{"compound": "tetragonal CsPb2Cl5", "space_group": "I4/mcm", "system": "at the lattice parameters of CsPb2Br5", "method": "HSE06@PBE", "calculated direct band gap [eV]": 4.891}
{"compound": "monoclinic Ti3SnO8", "space_group": "C2/m", "method": "DFT (LDA)", "shortest Sn nearest-neighbour distance [angstrom]": 2.028, "distance from tin to the furthest atom in its first coordination sphere [angstrom]": 2.048}
{"compound": "1T-SnSe2", "method": "r2SCAN+D3(BJ)", "a [angstrom]": 3.826, "c-axis length [angstrom]": 6.222, "density ρ [g cm⁻³]": 5.824, "mean nearest-neighbor separation [angstrom]": 2.712, "shortest Sn nearest-neighbour distance [angstrom]": 2.712, "distance from tin to the furthest atom in its first coordination sphere [angstrom]": 2.712, "expt.": "a = 3.811 Å (CdI2 type (C6)), density 6.01 g/cm³ (trigonal)"}
{"compound": "trigonal ordered FeSe0.5Te0.5", "space_group": "P3m1", "method": "DFT-PBE", "formation enthalpy [eV atom⁻¹]": 0.06}